DFT results

When SrLaPt<sub>2</sub>P<sub>2</sub> [No. 164] ((0001) biaxial strain, ε = +1%) is calculated with rev-vdW-DF2, the electronic density of states near the Fermi level (within about 0.2 eV) is 0.222 states/eV per atom.